DFT results

A H atom occupying a Sb lattice site in AlSb (aluminium antimonide) (F-43m, No. 216) (charge-neutral defect, H relaxed from the lattice site to an interstitial-like position next to a vacancy) was studied in GGA-PBEsol (remark: rough, as an atom is too loosely held to be harmonic), where its on-site force constant of H along the softest direction equals 0.6 eV/Å², its intermediate principal on-site spring constant k_mid of hydrogen equals 0.7 eV/Å² and its on-site force constant of H along the stiffest direction equals 10.2 eV/Å².